amorphous oxide of In and Ga in the atomic ratio 1:2, Ga atom (bonded to 4 O and 1 H; to 4 O without the defect; 1.97 Å from the defect) at an O vacancy holding two H (charge +2; as one H on metal and a hydroxyl; the missing O was bonded to 3 Ga; nearest metals Ga at 2.0 Å, Ga at 2.1 Å, Ga at 2.3 Å, Ga at 2.8 Å and Ga at 3.1 Å) by HSE06 on r2SCAN geometries (remark: such values missed their lab check; a learned potential made the glass) -> quadrupole coupling C_Q of ⁷¹Ga 24.2 MHz
amorphous form of Ga2O3, Ga atom (bonded to 4 O at 1.79 to 1.93 Å) (the lower in coupling of 2 such), pristine, quenched model 6 by LAK on r2SCAN geometries (remark: such values missed their lab check; a learned potential made the glass) -> quadrupole coupling C_Q of ⁷¹Ga -30.2 MHz
amorphous oxide of In and Ga in the atomic ratio 1:5, Ga atom (bonded to 5 O; 3.42 Å from the defect) at an O vacancy with two H 3.9 and 4.1 Å away (charge 0; as two H on metals; the missing O was bonded to 3 Ga; the metals nearest to the vacant site are Ga at 2.1 Å, Ga at 2.1 Å, Ga at 2.8 Å, Ga at 2.9 Å and Ga at 2.9 Å) by r2SCAN (remark: such values missed their lab check; a learned potential made the glass; includes a lasting rearrangement of the glass) -> quadrupole coupling C_Q of ⁷¹Ga -13.3 MHz, field-gradient asymmetry η 0.65
amorphous In-Ga-Zn oxide (In:Ga:Zn = 2:3:1), Ga atom (neighbours O at 1.83, 1.86 and 1.89 Å; H at 1.62 Å; nearest metal Ga at 2.81 Å; 1.62 Å from the defect) at an O vacancy with one H 3.4 Å away (charge -1; as H on metal; the missing O was bonded to 2 In, 1 Ga and 1 Zn; the metals nearest to the vacant site are In at 1.5 Å, In at 1.8 Å, In at 2.6 Å, In at 2.8 Å and Ga at 3.4 Å) by HSE06 on r2SCAN geometries (remark: such values missed their lab check; a learned potential made the glass; metals trap two of the electrons, and in HSE06 such forms are almost never as stable as charge +1) -> quadrupole coupling C_Q of ⁷¹Ga 15.7 MHz, field-gradient asymmetry η 0.82
amorphous oxide of Ga and Zn in the atomic ratio 1:1, Ga atom (bonded to 4 O; 3.79 Å from the defect) at an O vacancy holding two H (charge +2; as one H on metal and a hydroxyl; the missing O was bonded to 2 Ga and 1 Zn; nearest metals Ga at 1.9 Å, Ga at 1.9 Å, Ga at 3.5 Å, Zn at 3.8 Å and Ga at 3.8 Å) by HSE06 on r2SCAN geometries (remark: such values missed their lab check; a learned potential made the glass; includes a lasting rearrangement of the glass) -> quadrupole coupling C_Q of ⁷¹Ga -15.2 MHz
amorphous In-Ga-Zn-O (In:Ga:Zn = 1:4:1), Ga atom (bonded to 5 O; 2.46 Å from the defect) at an O vacancy (charge +2; the missing O was bonded to 1 In, 2 Ga and 1 Zn; nearest metals In at 2.4 Å, Ga at 2.5 Å, Zn at 2.7 Å, Ga at 2.8 Å and Zn at 3.2 Å) by LAK on r2SCAN geometries (remark: such values missed their lab check; a learned potential made the glass; includes a lasting rearrangement of the glass; the sign means little, as η is near 1) -> quadrupole coupling C_Q of ⁷¹Ga 18.4 MHz
amorphous oxide of In and Ga in the atomic ratio 2:1, Ga atom (bonded to 4 O at 1.78 to 1.87 Å), pristine, quenched model 8 by r2SCAN with semicore states (remark: such values missed their lab check; a learned potential made the glass; the sign means little, as η is near 1) -> quadrupole coupling C_Q of ⁷¹Ga 16.0 MHz
amorphous In-Ga-Zn-O (In:Ga:Zn = 1:1:4), Ga atom (bonded to 5 O; 3.89 Å from the defect) at an O vacancy with one H 4.2 Å away (charge -1; as H on metal; the missing O was bonded to 1 In and 3 Zn; the metals nearest to the vacant site are Ga at 1.5 Å, In at 1.8 Å, Zn at 2.5 Å, Zn at 2.6 Å and Zn at 3.3 Å) by r2SCAN (remark: such values missed their lab check; a learned potential made the glass; metals trap two of the electrons, and in HSE06 such forms are almost never as stable as charge +1) -> quadrupole coupling C_Q of ⁷¹Ga -15.6 MHz, field-gradient asymmetry η 0.24
amorphous Ga-Zn oxide (Ga:Zn = 5:1), Ga atom (bonded to 5 O; 3.99 Å from the defect) at an O vacancy (charge 0; the missing O was bonded to 3 Ga; nearest metals Ga at 1.6 Å, Ga at 1.7 Å, Ga at 2.1 Å, Zn at 2.8 Å and Ga at 3.0 Å) by r2SCAN (remark: such values missed their lab check; a learned potential made the glass) -> quadrupole coupling C_Q of ⁷¹Ga -16.3 MHz, field-gradient asymmetry η 0.59
amorphous InGaZnO4 of low density (5.53 g/cm³), Ga atom (bonded to 4 O; 3.80 Å from the defect) at interstitial H (charge +1; as a hydroxyl; nearest metals In at 2.5 Å, In at 2.6 Å, Ga at 2.9 Å, In at 3.2 Å and In at 3.5 Å) by LAK on r2SCAN geometries (remark: such values missed their lab check; a learned potential made the glass; the sign means little, as η is near 1) -> quadrupole coupling C_Q of ⁷¹Ga -9.1 MHz
amorphous In-Ga-Zn-O (In:Ga:Zn = 1:3:2), Ga atom (bonded to 4 O and 1 H; to 4 O without the defect; 1.83 Å from the defect) at an O vacancy with one H 2.6 Å away (charge -1; as H on metal; the missing O was bonded to 1 Ga and 3 Zn; the metals nearest to the vacant site are Ga at 1.5 Å, Zn at 1.7 Å, Zn at 1.8 Å, Zn at 3.0 Å and Ga at 3.3 Å) by r2SCAN (remark: such values missed their lab check; a learned potential made the glass; metals trap two of the electrons, and in HSE06 such forms are almost never as stable as charge +1) -> quadrupole coupling C_Q of ⁷¹Ga -32.2 MHz, field-gradient asymmetry η 0.33
amorphous oxide of Ga and Zn in the atomic ratio 2:1, Ga atom (bonded to 4 O at 1.82 to 1.90 Å) (the 2nd highest in coupling of 4 such), pristine, quenched model 7 by LAK on r2SCAN geometries (remark: such values missed their lab check; a learned potential made the glass) -> quadrupole coupling C_Q of ⁷¹Ga 15.2 MHz
amorphous Ga-Zn oxide (Ga:Zn = 1:2), Ga atom (bonded to 4 O; 2.46 Å from the defect) at an O vacancy holding two H (charge +2; as one H on metal and a hydroxyl; the missing O was bonded to 2 Ga and 1 Zn; nearest metals Ga at 1.9 Å, Ga at 1.9 Å, Ga at 2.9 Å, Zn at 3.0 Å and Zn at 3.3 Å) by LAK on r2SCAN geometries (remark: such values missed their lab check; a learned potential made the glass) -> quadrupole coupling C_Q of ⁷¹Ga -12.2 MHz
amorphous In-Ga-Zn-O (In:Ga:Zn = 3:2:1), Ga atom (bonded to 4 O at 1.81 to 1.87 Å), pristine, quenched model 3 by LAK on r2SCAN geometries (remark: such values missed their lab check; a learned potential made the glass) -> quadrupole coupling C_Q of ⁷¹Ga -15.4 MHz
amorphous oxide of In and Ga in the atomic ratio 1:1, Ga atom (bonded to 5 O at 1.84 to 2.01 Å), pristine, quenched model 6 by LAK on r2SCAN geometries (remark: such values missed their lab check; a learned potential made the glass; the sign means little, as η is near 1) -> quadrupole coupling C_Q of ⁷¹Ga -14.1 MHz
amorphous In-Ga-Zn-O (In:Ga:Zn = 4:1:1), Ga atom (neighbours O at 1.91, 1.94, 2.01 and 2.08 Å; H at 1.55 Å; nearest metal In at 3.04 Å; 1.55 Å from the defect) at interstitial H (charge -1; as H on metal; nearest metals Ga at 1.6 Å, In at 2.8 Å, In at 3.1 Å, In at 3.3 Å and Ga at 3.3 Å) by r2SCAN (remark: such values missed their lab check; a learned potential made the glass; usually not the lowest form at this charge) -> quadrupole coupling C_Q of ⁷¹Ga -36.9 MHz, field-gradient asymmetry η 0.41